First-principles data

Task: estimate the ωB97M-V//r2SCAN+rVV10 result for BCl3 on am-SiO2 with a surface Si-CH3 concentration of 4.1×10¹⁴ cm⁻² (coverage 0.69 per nm², intact) (remark: not checked against measurements; one small patch, and a learned potential made the glass; at best metastable, as a reacted form is lower in r2SCAN+rVV10).
Answer: electronic adsorption energy ΔE_ads, exothermic negative -0.52 eV

Task: estimate the r2SCAN result for SiC (space group F-43m) (in shear on (111) along [1-10], other stresses relaxed).
Answer: G (small strain) 166 GPa

Task: estimate the r2SCAN+SOC result for Cu2SrAs2 (space group #139) (r2SCAN structure).
Answer: average carrier speed at the Fermi level 5.79 ×10⁵ m/s

Q: What does PBE0-D3(BJ)//ωB97X-D3(BJ) give for gaseous TaO2F (name: fluorodioxotantalum) (remark: not checked against measurements)?
A: The IP_vert is 10.70 eV, the adiabatic ionisation potential (AIP) is 10.41 eV, the E(neutral) − E(anion) with both at the neutral equilibrium geometry is 2.61 eV, the EA_adiab is 2.68 eV and the anion vertical detachment energy is 2.92 eV.

Task: estimate the r2SCAN result for a Ga atom (neighbours O at 1.83, 1.84 and 1.88 Å; nearest metal Zn at 2.97 Å; 1.6 Å from the defect) with the most spin in its sphere at an O vacancy (charge +1; the missing O was bonded to 2 Ga and 1 Zn; nearest metals Ga at 1.6 Å, Zn at 1.7 Å, Ga at 2.1 Å, Zn at 3.6 Å and Zn at 3.6 Å) in amorphous phase of InGaZnO4 (3 K/ps quench) (remark: not checked against measurements; a learned potential made the glass; this method's Ga and In couplings were 30 to 70% too small in two measured radicals; the isotropic part lacks core polarization; this form is never the stable one in HSE06).
Answer: isotropic ⁶⁹Ga hyperfine interaction A_iso 1418 MHz, ⁶⁹Ga principal hyperfine coupling (smallest in magnitude) 1349 MHz, gallium-69 principal hyperfine parameter A of intermediate magnitude 1352 MHz and principal ⁶⁹Ga HFCC (largest in magnitude) 1551 MHz

Task: estimate the r2SCAN + Landauer transport result for O_i at the 52.2° Σ75 (3 -4 0)/(2 -11 10) asymmetric GB in RuAl (CsCl type) (site ranked 2 of 127 from the most stable by a learned potential, 0.75 solute atoms per nm²) (remark: this method missed its lab check on pure metals' clean boundaries; it moved off that site as it relaxed).
Answer: increase in resistance-area product over the clean boundary 0.081 fΩ m², RA product 1.42 fΩ m², 1 − T̄ for electrons incident from the (3 -4 0) grain (T̄ = mean transmission probability) 65.8 %, 1 − T̄ for electrons incident from the (2 -11 10) grain (T̄ = mean transmission probability) 66.0 % and Landauer G/A 0.4637 ×10¹⁵ S/m²

Q: What does PBEsol give for a 3-atom Au cluster on Ru(0001), with a full layer of H in fcc hollows (unreacted with the surface) (remark: the same calculation in r2SCAN+rVV10 missed its lab check)?
A: The energy of the heaped or upright form less the flat-lying form is 0.09 eV.

Q: What does HSE06 ΔSCF give for a Ge atom (bonded to 1 O at 1.76 Å and 3 Ge at 2.46 to 2.48 Å; 0.6 Å into the Ge from the interface) in a stack of Ge(001)–HfO2 interface (remark: atoms' shifts narrowly missed their lab check; one small model of the interface)?
A: The germanium 2p binding energy minus its average over the interior of the Ge layer is 0.18 eV.